| Crystal | System | Theory | Remark | E(+3/+2) − EV, with EV of In₀.₅Ga₀.₅As [eV] |
|---|---|---|---|---|
| As vacancy near where Al₂O₃ meets the cation-terminated (001) face of In₀.₅Ga₀.₅As | 4.9 Å into the In0.5Ga0.5As from interface 1, the upper cation-terminated (001) face of In0.5Ga0.5As against Al2O3 | r2SCAN meta-GGA | one site in one model; one charge is only metastable; the same calculation in HSE06 missed its lab check | -0.25 |